Computed values

crystal & system & method & remark & length of the breaking O-Si bond in the transition state [Å] & transition-state imaginary-mode wavenumber with immobile slab atoms, sign dropped [cm^-1] & net QTAIM charge on the adsorbate in the transition state [e] & ZPE difference between transition state and initial state [eV] \\
\hline
the reaction SiCl3OH* → SiCl3* + OH* on Si-terminated tetragonal MoSi2(112) & - & rev-vdW-DF2 & - & 1.74 & 18 & -0.47 & -0.01 \\
scission of surface-bound SiH3OH into surface-bound SiH3 and OH on Mo(110) & - & rev-vdW-DF2 & it probably has a faster way to split & 2.46 & 199 & -0.92 & -0.01 \\
elementary step SiHOC(CH3)(CHC(CH3)(O))(ads) → acac(ads) + SiH(ads) on the Rh(211) surface & acac: acetylacetonate & rev-vdW-DF2 & - & 2.19 & 144 & 0.15 & 0.03 \\
reaction SiCl2OC(CH3)(CHC(CH3)(O))* → acac* + SiCl2* on Ni/Si-terminated NiSi(010) (axes b < a < c) & acac: acetylacetonate & rev-vdW-DF2 & the barrier may be too low, as DFT didn't follow the whole path & 2.66 & 10 & -2.05 & -0.03 \\
SiOC(CH3)(CHC(CH3)(O))* → acac* + Si* on the Ru(0001) surface & acac: acetylacetonate & rev-vdW-DF2 & - & 2.77 & 78 & -0.47 & -0.03 \\
surface reaction OSiO* → SiO* + O* on the Si-terminated IrSi(011) surface (axes b < a < c) & - & rev-vdW-DF2 & - & 4.20 & 68 & -1.44 & -0.04 \\
the reaction SiH2OH* → SiH2* + OH* on Ru/Si-terminated CsCl-type RuSi(110) & - & rev-vdW-DF2 & the saddle is mainly another motion than the bond's breaking & 3.05 & 97 & -0.55 & -0.05 \\